Computed values

| Crystal | Symmetry | Method | Result |
|---|---|---|---|
| Cs2 La1 Pa1 S4 | P2/m | r2SCAN+rVV10 | net magnetic moment μ 0.0 μB/atom |
| K2 Sc2 Se6 Sn1 | C2/m | r2SCAN+rVV10 | energy separation between the two highest valence bands 0.00 eV |
| Ag1 In4 Pd2 Rh1 | R3̄m | r2SCAN | In 5s PDOS per atom integrated over occupied states 1.0; centroid of the occupied In 5s PDOS (E_F = 0) -6.79 eV; In 5p PDOS per atom integrated over occupied states 2.1; centroid of the occupied In 5p PDOS (E_F = 0) -3.99 eV |
| Ru1 Y2 Zn1 | P4/mmm | r2SCAN | 4d-projected local density of states at the Fermi level per eV per yttrium atom 0.64; 4d-projected local density of states at the Fermi level per eV per ruthenium atom 0.44; 3d-projected local density of states at the Fermi level per eV per zinc atom 0.013 |
| Br7 La2 Rb1 | Cmmm | r2SCAN+rVV10 | m*_h,a 0.39 m_0; m_h* (∥ b) 2.4 m_0 |
| F5 K1 Zr1 | P1̄ | r2SCAN | calculated minimum direct band gap 6.54 eV |
| Mg1 Ni6 Zr5 | Immm | r2SCAN | absorptive part of the interband relative permittivity at 3 eV 15; absorptive part of the interband relative permittivity at 5 eV 12 |
| Cs3 Np1 Se8 Y3 | R3̄m | r2SCAN+rVV10 | saturation magnetisation μ_0M_s 0.069 T |
| Ag1 Cu2 La2 | Cmmm | r2SCAN | ρ × λ (worst axis) 15.4 ×10⁻¹⁶ Ω m² |
| Au6 Mg1 Zr2 | C2/m | r2SCAN | EFG V_zz (Mg) 0.28 ×10²¹ V/m²; Mg quadrupolar asymmetry parameter η_Q 0.18; magnitude of C_Q(Mg) 1.34 MHz; highest Mg NQR frequency 0.400 MHz; EFG V_zz (Zr) -2.96 ×10²¹ V/m²; Zr quadrupolar asymmetry parameter η_Q 0.67 |
| NaSiON | Pca21 | HSE06 | calculated band gap E_g 5.6 eV |
| TiMoIr6 | P-6m2 | r2SCAN | density of states at the Fermi level 0.44 per eV per atom |